{"formula": "Cd2BeTe3", "sg": "Cmc21, #36", "xc": "derived from a search for surface states (r²SCAN+rVV10)", "remark": "may differ on a face or cut of like energy", "share of the crystal's semilocal gap that the face keeps [%]": 100}
{"formula": "BaMg2CdAl2Ge2O10F2", "sg": "C2, #5", "xc": "derived from a search for surface states (r²SCAN)", "share of the crystal's semilocal gap that the face keeps [%]": 98}
{"formula": "Mg3In2AlP3Se2S", "sg": "Pmn21, #31", "xc": "derived from a search for surface states (r²SCAN+rVV10)", "remark": "may differ on a face or cut of like energy", "share of the crystal's semilocal gap that the face keeps [%]": 100}
{"formula": "Cd(ClO4)2", "sg": "Pa-3, #205", "xc": "derived from a search for surface states (r²SCAN)", "remark": "may differ on a face or cut of like energy", "share of the crystal's semilocal gap that the face keeps [%]": 85}
{"formula": "ordered In0.5Al0.5N", "sg": "Pna21, #33", "xc": "derived from a search for surface states (r²SCAN)", "remark": "may differ on a face or cut of like energy", "share of the crystal's semilocal gap that the face keeps [%]": 66}
{"formula": "BeSi4O9", "sg": "P42, #77", "xc": "derived from a search for surface states (r²SCAN)", "remark": "may differ on a face or cut of like energy; a learned potential puts a cut that couldn't be used 0.79 J/m² lower", "share of the crystal's semilocal gap that the face keeps [%]": 43}
{"formula": "Ba2Al(PO4)2(OH)", "sg": "P21/m, #11", "xc": "derived from a search for surface states (r²SCAN)", "share of the crystal's semilocal gap that the face keeps [%]": 75}
{"formula": "ordered Ga0.5Al0.5As", "sg": "Pna21, #33", "xc": "derived from a search for surface states (r²SCAN)", "remark": "may differ on a face or cut of like energy", "share of the crystal's semilocal gap that the face keeps [%]": 89}
{"formula": "TlGeCl3", "sg": "Pna21, #33", "xc": "derived from a search for surface states (r²SCAN+rVV10)", "remark": "may differ on a face or cut of like energy", "share of the crystal's semilocal gap that the face keeps [%]": 97}
{"formula": "Al2Ge2O7", "sg": "Fdd2, #43", "xc": "derived from a search for surface states (r²SCAN)", "share of the crystal's semilocal gap that the face keeps [%]": 90}